Compound	System	Method	Remark	Result
interstitial H in a-InGaZnO4 cooled at a rate of 270 K ps⁻¹	independent structural model 1 with 168 atoms	DD-PBE0	a learned potential made the glass; not checked against measurements	charge transition level ε(+1/-1) below the CBM using the lowest-energy site of each charge state (-1 state restricted to the hydride) -0.34 eV; depth of the thermodynamic transition level ε(+1/-1) below the CBM, using the most stable site for each charge -0.17 eV
gas-phase dissociative electron attachment e⁻ + SiMe(NMe2)2 → SiMe(NMe2) + NMe2⁻	-	r²SCAN-D4//ωB97X-D3(BJ)	not checked against measurements	thermochemical reaction threshold ΔE(0 K) 1.86 eV
elementary step SiH2F2* → SiHF2* + H* on the Ni-terminated (100) surface of δ-Ni2Si (axes b < a < c)	-	r²SCAN+rVV10//rev-vdW-DF2	not checked against measurements	ΔrE for separately adsorbed species 0.10 eV
gas-phase dissociative ionization e⁻ + Zr(NMe2)(OH)2 → Zr(NMe2)(OH)⁺ + OH + 2 e⁻	-	r²SCAN-D4//ωB97X-D3(BJ)	not checked against measurements	thermochemical reaction threshold ΔE(0 K) 11.21 eV
amorphous InGaZnO_x (In/Ga/Zn molar ratio 1/1/2)	O atom (bonded to 1 In, 1 Ga and 2 Zn at 1.93 to 2.15 Å), undefected host, quenched structure no. 6	r²SCAN with semicore states	such values missed their lab check; a learned potential made the glass	¹⁷O quadrupole coupling constant (C_Q) -2.48 MHz
reaction Ru(C6H6)(chd)* + O* → Ru(chd)* + cyclo[CH(O)CHCHCHCHCH]* on Ru(10-15)	chd: 1,3-cyclohexadiene	RPBE//rev-vdW-DF2	this method puts whole depositions too far uphill	ΔrE for separately adsorbed species -0.72 eV
Si (Fd-3m) doped with 1.85 at.% substitutional Te (9.2×10²⁰ cm⁻³)	periodically doped with neutral impurities, r2SCAN cell parameters from before doping, excluding SOC	TASK on r²SCAN geometries	the same calculation in HSE06 missed its lab check; the mass is rough, as the band is strongly mixed	electron optical effective mass 0.414 m_0; unscreened plasma energy ħω_p 2.47 eV
bare Cu(111) surface	HfCl4 adsorbed on a full inhibitor layer of 1-hexyne (bound by BuCCH → C6H9* + ½ H2; 6.1 per nm²), less one molecule per cell,, surface cell area 1.48 nm²	rev-vdW-DF2//r²SCAN+rVV10	not checked against measurements; the adsorbed precursor has a lower state, perhaps behind a barrier	ΔE_ads for the molecularly adsorbed state (negative = stable) -0.47 eV
4H-SiC	silicon-site palladium, most favourable atomic arrangement for each defect charge	DD-r²SCAN	not checked against measurements	lowest eigenvalue of the elastic dipole tensor in charge state -1, with the Fermi level at the VBM (positive for lattice expansion) 9.5 eV; intermediate principal value of the elastic dipole tensor (positive = expansive) for charge state -1, Fermi level at the VBM 9.5 eV; largest elastic dipole eigenvalue at charge -1, Fermi energy at the valence-band maximum (positive if the lattice expands) 14.2 eV
Si-H scission by NH3 (aq., Si(SiH3)3-H cluster for Si)	3 additional explicit water molecules, 1 M etchant, direct pathway without an adduct, not the lowest path found	r²SCAN-D4/SMD//B3LYP-D4	this method missed its lab check	Gibbs energy of activation at 25 °C taken as the largest increase from the reactants or any preceding minimum 154.9 kJ/mol
decomposition of surface-bound CH3NC(CH3)NCH2 to surface-bound CH3NC(CH3)NCH and hydrogen adatom on Co(0001)	-	r²SCAN+rVV10//rev-vdW-DF2	not checked against measurements	ΔrE for separately adsorbed species -0.26 eV
rearranged form of amorphous Si3N4 with NH2 and NH	recoil ejection of H from the surface, kick along the outward normal to the H atom, which has 1 H-N bond to the surface and is outermost, 1.16 nm² cell at 0 K, one trajectory after a recoil of 5.724 eV	r²SCAN molecular dynamics	a learned potential made the glass	normal kinetic energy of the H atom at 1.74 fs 3.69 eV; normal kinetic energy of the H atom at 4.16 fs 1.19 eV; normal kinetic energy of the H atom at 8.98 fs 0.28 eV; normal kinetic energy of the H atom at 16.58 fs 0.22 eV; normal kinetic energy of the H atom at 24.5 fs 0.22 eV